| compound | case | functional | remark | layer 5 contribution to the CBM (layers counted from the bottom) [%] | layer 6 contribution to the CBM (layers counted from the bottom) [%] |
|---|---|---|---|---|---|
| WSe2 multilayer (6 layers, AbA/BcB/AbA/BcB/CaC/AbA stacking, bottom to top) | stacking order: bottom → top, anions: uppercase | HSE06 on r²SCAN+rVV10 geometries | not checked against measurements | 8 | 2 |